1. orthorhombic HfTiSi$_4$(110) slab (F222), 8.5 Å thick film: DFT (PBE) (remark: doubtful: it includes the strain energy of another functional's geometry) surface energy γ 2.1 J/m^2
2. orthorhombic AgCuS(100) slab (Cmcm), 7.8 Å thick film: DFT (r2SCAN) (remark: doubtful: it includes the strain energy of another functional's geometry) surface energy γ 0.3 J/m^2
3. tetragonal WSi$_2$(001) slab (I4/mmm), 11.7 Å thick film: DFT (PBEsol) surface energy γ 2.8 J/m^2
4. rhombohedral Sc$_2$CSe(11$\bar{2}$0) slab (R3m), 5.7 Å thick film: DFT (r2SCAN) surface energy γ 0.9 J/m^2
5. Zr$_2$InC MAX phase(10$\bar{1}$0) slab (P6$_3$/mmc), 14.4 Å thick film: DFT (r2SCAN) (remark: doubtful: it includes the strain energy of another functional's geometry) surface energy γ 2.3 J/m^2
6. tetragonal AgCuIn$_4$(100) slab (I422), 6.9 Å thick film: vdW-DF2 (remark: doubtful: it includes the strain energy of another functional's geometry) surface energy γ 0.2 J/m^2
7. Ti2Nb3CN4 (Immm), (010) surface, 6.5 Å film: SevenNet-0 (machine-learned potential) surface energy γ 1.0 J/m^2
8. rhombohedral CoAl(10$\bar{1}$0) slab (R$\bar{3}$m), 5.5 Å thick film: DFT (PBE) surface energy γ 1.7 J/m^2
9. Fe3PtNi2 (C2/m), (100) surface, 15.3 Å film: DFT (PBEsol) surface energy γ 2.6 J/m^2
10. rhombohedral AgSbTe$_2$(11$\bar{2}$0) slab, 4.3 Å thick film: PET-OMAD-S (machine-learned potential) surface energy γ 0.3 J/m^2
11. β-LiGaO$_2$(100) slab, 10.8 Å thick film: PW91 (remark: doubtful: it includes the strain energy of another functional's geometry) surface energy γ 1.4 J/m^2
12. monoclinic HfTi$_3$N$_4$(010) slab (C2/m), 6.1 Å thick film: DFT (PBEsol) surface energy γ 3.0 J/m^2